* rock-salt tantalum carbide (Fm-3m), (0 0 1)-oriented surface, 6.7-Å-thick slab: PBE mean density of states in a window of roughly ±0.2 eV centred on EF 0.332 states/eV per atom
* V5S4 (I4/m), (1 1 0)-oriented surface, 6.3-Å-thick slab: AM05 mean density of states in a window of roughly ±0.2 eV centred on EF 1.018 states/eV per atom
* Ti2VCN2 (P3m1), (11-20)-oriented surface, 7.4-Å-thick slab: r²SCAN mean density of states in a window of roughly ±0.2 eV centred on EF 0.461 states/eV per atom
* ThCr2Si2-type BaRh2As2, (1 0 1)-oriented surface, 7.7-Å-thick slab: PBEsol mean density of states in a window of roughly ±0.2 eV centred on EF 0.294 states/eV per atom
* T′-lanthanum cuprate: optB88-vdW (remark: doubtful) mean density of states in a window of roughly ±0.2 eV centred on EF 0.113 states/eV per atom
* MoN (molybdenum mononitride) (P63/mmc), (11-20)-oriented surface, 5.7-Å-thick slab: AM05 mean density of states in a window of roughly ±0.2 eV centred on EF 0.571 states/eV per atom
* AuO2 (gold dioxide) (I41/amd), (0 0 1)-oriented surface, 11.8-Å-thick slab: PBE mean density of states in a window of roughly ±0.2 eV centred on EF 0.887 states/eV per atom
* TiNiGe2 (Pmn21), (100) surface, 3.9 Å film: PBEsol mean density of states in a window of roughly ±0.2 eV centred on EF 0.635 states/eV per atom